At the Meep, on r2SCAN with the gap of HSE06 level, CdSiN2 [I-42d] shows a WGP extinction ratio at 193 nm of 37.6 dB and an optical transmission through the wire-grid polarizer (WGP) at 193 nm of 21 %. At the r2SCAN level, perovskite CaNbO$_{3}$ shows a r2SCAN electron-phonon resistivity at 300 K in the lowest-resistivity direction, including any SOC correction of 20.37 μΩ·cm. At the AMSET, without screening, in r2SCAN with spin-orbit coupling level, PbSc2Te4 [C2/m] (temperature: 300, carriers: electrons, doping: 19) shows an electron mobility at 300 K (AMSET) of 63 cm²/Vs, a Seebeck coefficient calculated with AMSET at 300 K and an electron concentration of 10¹⁹ cm⁻³ of -271 μV K⁻¹ and an n-type PF_max at 300 K calculated with AMSET of 11.4 μW/(cm K²). According to r2SCAN+rVV10, orthorhombic Ca$_{2}$ZrO$_{4}$ [Pbam, orthorhombic] has an E$_{form}$ of -3.55 eV per atom. At the Boltzmann equation in r2SCAN level, triclinic Lu$_{4}$Hf$_{3}$O$_{12}$ [P$\bar{1}$, triclinic] shows a fraction of the phonon thermal conductivity carried by interband tunneling at 300 K (r2SCAN BTE) of 20.69 %, a κ$_{L}$,max/κ$_{L}$,min (r2SCAN, 300 K) of 1.47, a lattice thermal conductivity along the least conductive direction at 300 K (r2SCAN) of 2.56 W/m-K, a mode-averaged phonon linewidth normalized by frequency at 300 K with the r2SCAN meta-GGA of 2.7 % and an average lattice thermal conductivity at 300 K from the Boltzmann transport equation with r2SCAN of 3.11 W/m-K. At the r2SCAN level, monoclinic LaZnGa [C2/m, monoclinic] shows a ρ of 6.74 g/cm³, an E$_{compound}$ − E$_{competing}$ phases of 14 meV/atom, a cohesive energy of the solid of 3.36 eV per atom and a total density of states (TDOS) at E$_{F}$ of 0.33 per eV per atom. At the r2SCAN level, FePd2Pt5 [P4/mmm] shows a bulk elastic modulus of 232 GPa. According to r2SCAN, Reuss's bound at 300 K, tetragonal ZrGeO$_{4}$ [I4$_{1}$/a, tetragonal] has a Reuss bulk modulus K$_{R}$ at 300 K (r2SCAN) of 217.0 GPa. Experiment gives it a bulk modulus of 238 GPa. At the Boltzmann equation in the hybrid HSE06 level, CaAl$_{2}$O$_{4}$-II (temperature: 300) shows a mean fractional phonon linewidth ⟨Γ/ω⟩ at T = 300 K from HSE06 of 2.8 % and a coherence fraction κ$_{C}$/κ$_{L}$ at 300 K (HSE06, BTE) of 42.71 %. At the r2SCAN+rVV10 level, tetragonal Cd$_{2}$SiS$_{4}$ [I$\bar{4}$, tetragonal] shows a net spin moment of 0.00 μ_B/atom. According to the Boltzmann equation for a metal (r2SCAN, scaled by Ziman's formula, with PBEsol's spin-orbit correction), HfB12 [Fm-3m] has a phonon contribution to the electrical resistivity at 77 K (Ziman formula) of 5.81 μΩ·cm. According to optB86b-vdW, hexagonal CdAs$_{2}$ [P6$_{3}$/mmc, hexagonal] has an E$_{form}$ of 0.08 eV per atom. Experiment gives CdAs2 (I4122) a formation enthalpy of -4.2 kcal/mol (298 K). According to r2SCAN, monoclinic Sc$_{2}$Ti$_{2}$O$_{7}$ [C2/m, monoclinic] (remark: with a line 70% as strong at 215 cm⁻¹) has a frequency of the most intense Raman mode in the 120–400 cm⁻¹ range of 334 cm-1. According to Meep, on r2SCAN, tetragonal LaIrAs [I4$_{1}$md, tetragonal] has a photomask dense-line image contrast of 96.5 % and a mask ΔBF between two pitches of 5.8 nm. At the r2SCAN level, the (331) surface of LaYAl4 [F-43m] shows a specific surface energy of 1.22 J m⁻². At the HSE06 level, CdCN2 [R-3m] shows a calculated smallest valence-to-conduction band separation at the same k-point of 3.75 eV.